In3GaSe4 [#187]
functional: r2SCAN+D3(BJ)
lattice parameter along the a axis: 3.949 Å
c-axis length: 33.56 Å

Pd2Ni [Immm], (010) surface, 9.2 Å film
functional: r2SCAN meta-GGA
surface formation energy: 1.89 J/m²

RbScGeCl6 (11-20) [#149], film 10.0 angstroms in thickness
functional: HSE06 hybrid DFT
theoretical band gap: 4.44 eV

TaCo (110) [#63], film 4.2 angstroms in thickness
functional: vdW-DF2
vacuum work function: 4.35 eV

TiVZn6 [#187], neutral zinc vacancy (Vac_Zn) (site 2 of 2), supercell size: 24 atoms
functional: r2SCAN meta-GGA
avg. 1NN radial relaxation around the defect (+ outward, − inward): -0.027 Å
maximum host-atom displacement: 0.064 Å

VGeO4 [I-4], neutral V interstitial, 30-atom cell
functional: HISS
remark: doubtful
theoretical largest energy gap near the Fermi level: 1.812 eV

Y4FeGa12 [Im-3m]
functional: GAM
remark: doubtful
DOS near EF (about ±0.4 eV): 0.358 states/eV per atom
near-EF spin polarization: -31.24 %

ZrAsS [#12]
functional: r2SCAN meta-GGA
lattice parameter along the a axis: 6.276 Å
b: 12.48 Å
c-axis length: 3.644 Å

CoNiCu2 [P-6m2]
functional: r2SCAN+rVV10
DOS near EF (about ±0.4 eV): 0.760 states/eV per atom
near-EF spin polarization: -50.30 %
largest on-site spin moment: 1.938 μB

Zn2Sn2AsSb3 [C2]
functional: HISS
theoretical largest energy gap near the Fermi level: 0.803 eV
theoretical energy separation between the highest filled and lowest empty states: 0.803 eV

PrAsTe [Pnma]
functional: HSE06 hybrid DFT
magnetic moment: 0.67 μ_B/atom

Ga2Al4AsSb5 [#156], silicon substituting for aluminum (Si_Al) (site 2 of 4), 1 out of 16
functional: PBEsol+D3(BJ)
theoretical energy separation between the highest filled and lowest empty states: 0.000 eV

V2AlN (11-20) [#166], film 5.7 angstroms in thickness
functional: HSE06 hybrid DFT
vacuum work function: 3.76 eV

Sc4BBr3Cl2 [#2], iodine substituting for bromine (I_Br) (site 1 of 2), 1 out of 9
functional: DFT (PBEsol)
DOS near EF (about ±0.4 eV): 0.393 states/eV per atom

Ti5MnIr6 [Immm], Pt substituting for Ir (13-fold site), 1 in 12
functional: r2SCAN meta-GGA
DOS near EF (about ±0.4 eV): 0.614 states/eV per atom
near-EF spin polarization: -13.74 %
net magnetic moment of the simulation cell (spin only): 5.79 μB
largest on-site spin moment: 3.875 μB

Cs4LiNi5S8 [#8], widely separated impurity pair
functional: r2SCAN+rVV10
largest on-site spin moment: 0.289 μB